DFT results

Formula  Space group  Theory  Bulk modulus B [GPa]
tetragonal NbZn$_2$Ga  P4/mmm  DFT-r2SCAN  140
hexagonal YCuPb  P6$_3$mc  DFT-r2SCAN  77
Li3CrO4  P212121  r2SCAN+U  67
cubic YTa$_3$N$_6$  Ia$\bar{3}$  DFT-r2SCAN  212
tetragonal Zr$_3$Ir  I$\bar{4}$2m  DFT-r2SCAN  127
cubic Ba$_2$CoH$_6$  Fm$\bar{3}$m  DFT-r2SCAN  44
hexagonal Ce$_3$Al  -  DFT-r2SCAN  37
tetragonal MgGa$_2$SiAs$_4$  I$\bar{4}$2m  r2SCAN+rVV10  71
BaGe2O5  Cmce  r2SCAN+rVV10  122
monoclinic Sc$_2$V$_2$O$_7$  C2/m  r2SCAN+U  152
orthorhombic Gd$_3$SbO$_7$  Cmcm  DFT-r2SCAN  165
hexagonal HfMoP  P$\bar{6}$2m  DFT-r2SCAN  216